Formula & Symmetry & Functional & Bulk modulus [GPa] \\
\hline
copper aluminum gallium oxide CuAlGaO₄ & Imma & MACE-MPA-0 (machine-learned potential) & 161 \\
Zn2PBr & I-42d & GGA-PBEsol & 48 \\